DFT results

Calculations on Y3Pt4Ga4 (space group Immm) with r²SCAN yield a Fermi-level DOS projected onto Y 4d orbitals (per eV per Y atom) of 0.78, a Fermi-level DOS projected onto Pt 5d orbitals (per eV per Pt atom) of 0.20, a Fermi-level DOS projected onto Ga 4s orbitals (per eV per Ga atom) of 0.047 and a Fermi-level DOS projected onto Ga 4p orbitals (per eV per Ga atom) of 0.40.
Calculations on CaLaPdGa (space group Amm2) with r²SCAN yield a Fermi-level DOS projected onto Ca 3d orbitals (per eV per Ca atom) of 0.45, a Fermi-level DOS projected onto La 5d orbitals (per eV per La atom) of 1.14, a Fermi-level DOS projected onto La 4f orbitals (per eV per La atom) of 0.13, a Fermi-level DOS projected onto Pd 4d orbitals (per eV per Pd atom) of 0.19, a Fermi-level DOS projected onto Ga 4s orbitals (per eV per Ga atom) of 0.030 and a Fermi-level DOS projected onto Ga 4p orbitals (per eV per Ga atom) of 1.06.